Simulation summary

| Compound | Space group | Method | Volume by AFQMC [Å³ per atom] | Correction by AFQMC to the volume [%] | Bulk modulus by AFQMC [GPa] |
|---|---|---|---|---|---|
| FrK$_{2}$As | Fm$\bar{3}$m, no. 225 | AFQMC on the volume (with the RPA's size correction) | 35.81 | -2.5 | 18 |